[DFT (PBEsol)] monoclinic C3N2Ti6 in C2/m: E_form = -1.35 eV/atom
[HSE06 hybrid DFT] Sr2Y2LiAgSe6 in Amm2: E_form = -1.86 eV/atom
[RPA@r2SCAN] tetragonal BaN2Sn in I-42d: E_form = -0.41 eV/atom
[r2SCAN+rVV10] tetragonal CuF2O2Sr2 in I4/mmm: E_form = -2.92 eV/atom
[PET-OMAD-S (machine-learned potential)] cubic Au2ScZn in Fm-3m: E_form = -0.63 eV/atom
[PET-MAD-S 1.6 (machine-learned potential)] tetragonal NaP2RbZn2 in P4mm: E_form = -0.51 eV/atom
[PET-MAD-S 1.6 (machine-learned potential)] orthorhombic Al2As5Ga2In in Imm2: E_form = -0.49 eV/atom
[MACE-MPA-0 (machine-learned potential)] monoclinic S3SeTiZr in Cm (remark: doubtful: it includes the strain energy of another functional's geometry): E_form = -1.34 eV/atom
[r2SCAN meta-GGA] rhombohedral O3SrTi in R-3c: E_form = -3.50 eV/atom; vs experiment: O3SrTi (cubic, Pm-3m): formation enthalpy = -1684 kJ/mol
[DFT (PBEsol)] trigonal C5NbSi2Ta2 in P3m1: E_form = 0.03 eV/atom
[DFT (PBEsol)] InBiO4 in Cmmm: E_form = -1.22 eV/atom
[r2SCAN meta-GGA] tetragonal GdIrSi3 in I4mm: E_form = -0.83 eV/atom
[MACE-MPA-0 (machine-learned potential)] tetragonal GaMg2 in P4/nmm: E_form = -0.09 eV/atom; vs experiment: GaMg2 (P-62c): formation enthalpy = -35.1 kJ/mol (referred to solid Mg and solid Ga)
[r2SCAN meta-GGA] hexagonal CaGe2Si2 in P63/mmc (remark: doubtful: it includes the strain energy of another functional's geometry): E_form = -0.05 eV/atom
[DFT-LDA] tetragonal BMn2 in I4/mcm: E_form = -0.50 eV/atom; vs experiment: formation enthalpy = -91.6 kJ/mol (tetragonal, 298 K)
[BEEF-vdW] La2NiGa3 in Pmm2: E_form = -0.61 eV/atom